First-principles data

Crystal  Space group  Case  Theory  Result
CsCoC4O4  I-4  -1% biaxial strain in the (001) plane  DFT (PBEsol)  atomic volume 18.6 Å³/atom
RbKAuP  P21/m  -  DFT (PBEsol)  electron effective mass m* 0.29 m₀
TiSi2O6  C2  -  DFT-LDA  atomic volume 13.7 Å³/atom
Pb5HgSe6  C2/m  -1.5% biaxial strain in the (001) plane  HSE06 hybrid DFT  longest Pb–X distance (X = first-shell neighbor) 3.194 angstrom; strain component in the direction normal to (001) 1.613 %